LAK run on Pt₃Ge₂ in Cmcm, orthorhombic, at the r2SCAN equilibrium geometry, lattice constants ordered a < c < b finished: ⟨vF⟩ = 7.63 ×10⁵ m/s
r2SCAN meta-GGA run on WP2 in Cmc21, r2SCAN structure, axes a < c < b finished: ⟨vF⟩ = 4.75 ×10⁵ m/s
LAK run on Zr₂Si (dizirconium silicide) in I4/mcm, tetragonal, r²SCAN geometry finished: ⟨vF⟩ = 5.08 ×10⁵ m/s
r2SCAN meta-GGA run on Hf2PdSb3 in P-4m2, r2SCAN structure finished: ⟨vF⟩ = 6.35 ×10⁵ m/s